We ran PET-MAD-S 1.6 (machine-learned potential) on SrAl4S7 [C2/c] (uniaxially strained by +1% along [010]) and found that its energy relative to the unstrained cell is 0.433 meV/atom and its uniaxial stress, positive in tension is 0.569 GPa. We ran PBEsol on SnSi2 [I41/amd] (+0.8% biaxial strain in the (110) plane) and found that its energy relative to the unstrained cell is 1.013 meV/atom and its mean in-plane stress, positive in tension is 0.923 GPa. We ran PET-MAD-S 1.6 (machine-learned potential) on MgCdZnO3 [P3m1] (-1.5% (0001) biaxial strain, out-of-plane dimension fixed) and found that its energy relative to the unstrained cell is 4.942 meV/atom and its mean in-plane stress, positive in tension is -4.134 GPa. When Ca3AlO [Pm-3m] (uniaxially strained by -1% along [110]) is calculated with MACE-MPA-0 (machine-learned potential), the energy relative to the unstrained cell is 0.558 meV/atom and the uniaxial stress, positive in tension is -0.777 GPa. We ran PBEsol on SnSi3 [P3m1] (biaxially strained by +1.5% in the (0001) plane) and found that its energy relative to the unstrained cell is 5.177 meV/atom and its mean in-plane stress, positive in tension is 2.361 GPa. We ran LDA on MgHgS2 [R-3m] (+1% biaxial strain in the (0001) plane, other dimensions held) and found that its energy relative to the unstrained cell is 1.019 meV/atom and its mean in-plane stress, positive in tension is 0.845 GPa. When GaAlN2 [P4/mmm] (biaxially strained by -2% in the (100) plane) is calculated with rMS-RPBEl, the energy relative to the unstrained cell is 14.39 meV/atom and the mean in-plane stress, positive in tension is -13.20 GPa. When TiNiSi4 [P4/mmm] (+1.6% biaxial strain in the (100) plane) is calculated with SevenNet-0 (machine-learned potential), the energy relative to the unstrained cell is 3.534 meV/atom and the mean in-plane stress, positive in tension is 2.315 GPa. We ran LDA on InAl5AsSb5 [P3m1] (biaxially strained by +1.5% in the (11-20) plane) and found that its energy relative to the unstrained cell is 4.569 meV/atom and its mean in-plane stress, positive in tension is 1.708 GPa. We ran MACE-MPA-0 (machine-learned potential) on BeZnSeTe [R3m] (uniaxially strained by +1.5% along [1-100]) and found that its energy relative to the unstrained cell is 1.447 meV/atom and its uniaxial stress, positive in tension is 1.334 GPa. We ran PBEsol on MgHgSn2P4 [I-4] (uniaxially strained by +1.6% along [001]) and found that its energy relative to the unstrained cell is 0.970 meV/atom and its uniaxial stress, positive in tension is 0.796 GPa. We ran PBEsol on M-yttrium tantalate [C2/c] (uniaxially strained by +1% along [100]) and found that its energy relative to the unstrained cell is 0.745 meV/atom and its uniaxial stress, positive in tension is 1.941 GPa. When Ag2Rh5 [I4/mmm] (uniaxially strained by +3% along [001], zero transverse strain) is calculated with PET-OMat-S (machine-learned potential), the energy relative to the unstrained cell is 8.955 meV/atom and the uniaxial stress, positive in tension is 6.085 GPa. When tetragonal YNbO4 [I41/a] (+2.4% biaxial strain in the (001) plane) is calculated with PET-OMAD-S (machine-learned potential), the energy relative to the unstrained cell is 13.39 meV/atom and the mean in-plane stress, positive in tension is 7.025 GPa. We ran PBEsol on rhombohedral barium bismuthate (applied [1-100]–[0001] shear of +3.38%) (remark: doubtful: the cells may differ in a second way, such as a distortion that only some of them made, so their differences needn't come from the stated change) and found that its energy relative to the unstrained cell is 0.751 meV/atom and its shear stress is 1.246 GPa. We ran r2SCAN+D3(BJ) on In3GaSe4 [R3m] (+0.8% uniaxial strain along [11-20]) and found that its energy relative to the unstrained cell is 0.363 meV/atom and its uniaxial stress, positive in tension is 0.511 GPa. We ran PBEsol on cadmium germanium nitride [I-42d] (+1.6% (001) biaxial strain, out-of-plane dimension fixed) and found that its energy relative to the unstrained cell is 6.854 meV/atom and its mean in-plane stress, positive in tension is 5.314 GPa. We ran r2SCAN on beryllium telluride [F-43m] (biaxially strained by +2.4% in the (110) plane) and found that its energy relative to the unstrained cell is 10.75 meV/atom and its mean in-plane stress, positive in tension is 3.075 GPa. We ran r2SCAN on LiAgGa2S4 [I-42m] (-1.2% biaxial strain in the (001) plane) and found that its energy relative to the unstrained cell is 1.701 meV/atom and its mean in-plane stress, positive in tension is -1.128 GPa. We ran GFN1-xTB (tight binding) on Ga3AlP2As2 [R3m] (+3% (11-20) biaxial strain, out-of-plane dimension fixed) and found that its energy relative to the unstrained cell is 18.16 meV/atom and its mean in-plane stress, positive in tension is 3.971 GPa. When β-gallium oxide [C2/m] (uniaxially strained by -2% along [010]) is calculated with PET-MAD-S 1.6 (machine-learned potential), the energy relative to the unstrained cell is 3.794 meV/atom and the uniaxial stress, positive in tension is -5.793 GPa. We ran PBEsol on Cd2Sn2P3Sb [C2] (biaxially strained by +3% in the (010) plane) and found that its energy relative to the unstrained cell is 10.33 meV/atom and its mean in-plane stress, positive in tension is 1.988 GPa. We ran PET-MAD-S 1.6+D3(BJ) (machine-learned potential) on Rb4ClBr3 [Pm-3m] (+2.4% uniaxial strain along [110], other dimensions held) and found that its energy relative to the unstrained cell is 1.695 meV/atom and its uniaxial stress, positive in tension is 0.564 GPa. We ran r2SCAN on AlBAs2 [P-4m2] (-3% biaxial strain in the (100) plane) and found that its energy relative to the unstrained cell is 24.98 meV/atom and its mean in-plane stress, positive in tension is -7.585 GPa. When InGaAl2N4 [I-4] (biaxially strained by +1.5% in the (001) plane) is calculated with r2SCAN, the energy relative to the unstrained cell is 3.762 meV/atom and the mean in-plane stress, positive in tension is 3.480 GPa. When zinc-blende ZnSe (uniaxially strained by +4.5% along [110]) is calculated with r2SCAN, the energy relative to the unstrained cell is 10.67 meV/atom and the uniaxial stress, positive in tension is 3.388 GPa. We ran HSE06 on Ga2AsSb [P3m1] (+2.4% uniaxial strain along [11-20], other dimensions held) and found that its energy relative to the unstrained cell is 5.452 meV/atom and its uniaxial stress, positive in tension is 2.705 GPa. When wakefieldite (yttrium orthovanadate) (applied [001]–[100] shear of +1.5%) is calculated with r2SCAN+D3(BJ), the energy relative to the unstrained cell is 0.460 meV/atom and the shear stress is 0.744 GPa. When cubic magnesium silicide (uniaxially strained by -1.2% along [001]) is calculated with r2SCAN, the energy relative to the unstrained cell is 1.168 meV/atom and the uniaxial stress, positive in tension is -1.475 GPa. When BaMg2O3 [Immm] (biaxially strained by -1.5% in the (010) plane) is calculated with MACE-MPA-0 (machine-learned potential), the energy relative to the unstrained cell is 3.220 meV/atom and the mean in-plane stress, positive in tension is -2.633 GPa. We ran SevenNet-l3i5 (machine-learned potential) on InAl4PAs4 [R3m] (uniaxially strained by +1.5% along [0001]) and found that its energy relative to the unstrained cell is 1.651 meV/atom and its uniaxial stress, positive in tension is 1.457 GPa. We ran Stillinger-Weber (force field) on Cd2HgZnS4 [R3m] (uniaxially strained by +2% along [1-100]) and found that its energy relative to the unstrained cell is 2.843 meV/atom and its uniaxial stress, positive in tension is 1.947 GPa.